Calculated properties

formula	space group	system	method	remark	result
ScTaO4	C2/c	n-type conduction	HSE06 + spin-orbit coupling	-	Seebeck coefficient at 600 K (doping 1e+18 per cm³) -721 μV/K; Seebeck coefficient at 600 K (doping 1e+19 per cm³) -523 μV/K; Seebeck coefficient at 600 K (doping 1e+20 per cm³) -328 μV/K; Seebeck coefficient at 600 K (doping 1e+21 per cm³) -157 μV/K
K4BaSi3O9	Ama2	-	DFT-r2SCAN	signs depend on the cell's orientation	piezoelectric strain coefficient (d15) 3.2 pC/N; piezoelectric strain coefficient (d24) 5.6 pC/N; piezoelectric strain coefficient (d31) -0.1 pC/N; piezoelectric strain coefficient (d32) 3.3 pC/N; piezoelectric strain coefficient (d33) -3.8 pC/N